* cubic Li2PtAl in F-43m: r2SCAN+rVV10 calculated E_g 0.00 eV
* TiN: the TiN(001) surface with 2 Al added and 1 N removed, structure 6ca92e: our DFT code (PBEsol) energy relative to the starting structure 0.19 eV
* Al2O3: α-Al2O3 with 1 Hf added, and 1 Al and 2 O removed, in charge state +1, structure 2afea4: DFT (r2SCAN) energy relative to the starting structure -0.35 eV
* RbPb2F5 in Cccm: DFT (r2SCAN) crystal density 6.00 g/cm³, cohesive energy of the solid 3.94 eV/atom
* KGe2N3 in Cmc21: r2SCAN, of the electrons alone refractive index 2.211, optical birefringence 0.113
* RbBiF6 in R-3: hybrid DFT (HSE06) calculated E_g 5.28 eV
* rhombohedral PbCd(BO3)2 in R-3: HSE06+D3 volume 11.1 A^3/atom
* rhombohedral CsLaS2 in R-3m: r2SCAN+rVV10 formation energy from the elements -2.20 eV/atom
* indium-doped GeO2 with a dopant concentration of 10^15 cm⁻³, annealed at 1000 °C after growth at 1000 °C, an anion share of 1 and a hydrogen partial pressure of 10^0 bar: VASP (PBEsol with hybrid band edges) (remark: hydrogen from H2 or its compound with the anion, whichever gives it the lower chemical potential) acceptor level E_A 0.112 eV
* TbCoGe2 in Cmcm: DFT (r2SCAN) formation energy from the elements -0.63 eV/atom
* cubic LiSr4B3N6 in Im-3m: DFT (r2SCAN) crystal density 3.81 g/cm³, formation energy with respect to competing phases -39 meV per atom, cohesive energy of the solid 5.28 eV/atom [experimental value: density 3.797 g/cm³ (cubic, X-ray density)]
* Ge with 45% Si, doped with 10^19.5 cm⁻³ Ga and 10^20 cm⁻³ Sn, grown at 600 °C: HSE (25% exact exchange in Si, 33% in Ge) defect energies with mass action (remark: an upper limit) log₁₀(compensating charge density/cm⁻³) 12